Simulation summary

S (sulfur) [P-1], pressurized to 1 GPa / r2SCAN+D3(BJ) / absorption edge at α = 10 μm⁻¹ 2.892 eV / R(589 nm) 20.52 % / RI at 589 nm 2.656 / extinction coefficient k at 589 nm 0.000 / RI at 193 nm 1.911 / extinction coefficient k at 193 nm 0.883 [observed: S (Fddd) at ambient pressure: refractive index = 2.038 (native sulphur)]
Pb2SnZr3O9 [Cmmm] / GW (G0W0@r2SCAN) / absorption edge at α = 10 μm⁻¹ 3.717 eV / R(589 nm) 19.80 % / RI at 589 nm 2.603 / extinction coefficient k at 589 nm 0.000 / RI at 193 nm 2.488 / extinction coefficient k at 193 nm 1.847
tetragonal SrSnO3 [I4/mcm], -3.6% uniaxial strain along [110] / HSE06 (remark: doubtful: the k-mesh, or the interpolation on it, may be too coarse) / absorption edge at α = 10 μm⁻¹ 5.358 eV
SrPbHf2O6 [Imm2], -1.5% biaxial strain in the (100) plane / r2SCAN / absorption edge at α = 10 μm⁻¹ 4.424 eV / R(589 nm) 15.22 % / RI at 589 nm 2.279 / extinction coefficient k at 589 nm 0.000 / RI at 193 nm 2.640 / extinction coefficient k at 193 nm 1.290
MoSe2 (molybdenum diselenide) [P-6m2], pressurized to 1.5 GPa / mTASK / absorption edge at α = 10 μm⁻¹ 1.946 eV / R(589 nm) 36.48 % / RI at 589 nm 3.952 / extinction coefficient k at 589 nm 0.603 / RI at 193 nm 1.815 / extinction coefficient k at 193 nm 2.226 [observed: MoSe2 (2H, P63/mmc) at ambient pressure: refractive index = 3.26 (at 400 nm, Kramers-Kronig reflectivity)]
Y6ScGaN8 [P2/m] / evGW@r2SCAN / absorption edge at α = 10 μm⁻¹ 1.905 eV / R(589 nm) 29.66 % / RI at 589 nm 3.243 / extinction coefficient k at 589 nm 0.664 / RI at 193 nm 2.579 / extinction coefficient k at 193 nm 1.262
perovskite SrBiO3, +1.5% (010) biaxial strain / M06-HF / absorption edge at α = 10 μm⁻¹ 7.586 eV / R(589 nm) 9.612 % / RI at 589 nm 1.899 / extinction coefficient k at 589 nm 0.000 / RI at 193 nm 2.252 / extinction coefficient k at 193 nm 0.000
K2SrPbSi2O7 [P3], fixed K2SrPbGe2O7 cell / r2SCAN / absorption edge at α = 10 μm⁻¹ 4.191 eV / R(589 nm) 7.883 % / RI at 589 nm 1.781 / extinction coefficient k at 589 nm 0.000 / RI at 193 nm 1.675 / extinction coefficient k at 193 nm 0.522
ordered Cd0.5Zn0.5Te [P-4m2], uniaxially strained by +2% along [110] / HSEsol / absorption edge at α = 10 μm⁻¹ 2.771 eV / R(589 nm) 25.63 % / RI at 589 nm 3.042 / extinction coefficient k at 589 nm 0.161 / RI at 193 nm 1.931 / extinction coefficient k at 193 nm 2.340
Na4Y2ScInS8 [C2/m], +2% (100) biaxial strain / r2SCAN / absorption edge at α = 10 μm⁻¹ 3.011 eV / R(589 nm) 19.04 % / RI at 589 nm 2.546 / extinction coefficient k at 589 nm 0.066 / RI at 193 nm 2.283 / extinction coefficient k at 193 nm 1.654
Pb2Cd2S3Se [Pmm2] / SCAN / absorption edge at α = 10 μm⁻¹ 2.331 eV / R(589 nm) 27.67 % / RI at 589 nm 3.198 / extinction coefficient k at 589 nm 0.247 / RI at 193 nm 1.441 / extinction coefficient k at 193 nm 1.814
ZnCdNbN3 [Cm] / PBEsol / absorption edge at α = 10 μm⁻¹ 2.668 eV / R(589 nm) 28.54 % / RI at 589 nm 3.293 / extinction coefficient k at 589 nm 0.046 / RI at 193 nm 2.057 / extinction coefficient k at 193 nm 1.887
cotunnite hafnium oxide [Pnma], uniaxially strained by +1% along [010] / GW (G0W0@HSE06) / absorption edge at α = 10 μm⁻¹ 6.867 eV / R(589 nm) 14.01 % / RI at 589 nm 2.196 / extinction coefficient k at 589 nm 0.000 / RI at 193 nm 2.744 / extinction coefficient k at 193 nm 0.037 [observed: unstrained HfO2 (phase not stated): refractive index = 1.95 (infrared)]
Al4CO4 (aluminum tetraoxycarbide) [Cmc2_1], uniaxially strained by +1% along [100] / HSE06 / absorption edge at α = 10 μm⁻¹ 6.255 eV / R(589 nm) 7.266 % / RI at 589 nm 1.738 / extinction coefficient k at 589 nm 0.000 / RI at 193 nm 2.110 / extinction coefficient k at 193 nm 0.166 [observed: unstrained Al4CO4 (orthorhombic): refractive index = 2.01 (at 589 nm, greatest principal value)]
Sb2STe2 [P2/m], uniaxially strained by +2% along [010], zero transverse strain / HLE17 / absorption edge at α = 10 μm⁻¹ 1.116 eV / R(589 nm) 61.48 % / RI at 589 nm 5.179 / extinction coefficient k at 589 nm 3.950 / RI at 193 nm 1.133 / extinction coefficient k at 193 nm 1.304
InS (indium monosulfide) [P4_12_12] / PBEsol / absorption edge at α = 10 μm⁻¹ 2.191 eV / R(589 nm) 31.13 % / RI at 589 nm 3.502 / extinction coefficient k at 589 nm 0.271 / RI at 193 nm 1.301 / extinction coefficient k at 193 nm 1.609